Computed values

Task: estimate the r²SCAN result for Al₂As₂InN [P3m1, no. 156].
Answer: formation energy -0.47 eV/atom

Task: estimate the r²SCAN+D3(BJ)-ATM result for ordered Zr₀.₂₅Ti₀.₇₅C [I4/mmm, no. 139].
Answer: formation energy -0.99 eV/atom

Q: What does r²SCAN give for BBr₂KMg₂O₃ [R32, no. 155]?
A: The formation energy is -2.51 eV/atom.

Task: estimate the r²SCAN result for OPb₂Se [I4̄2d, no. 122].
Answer: formation energy -0.69 eV/atom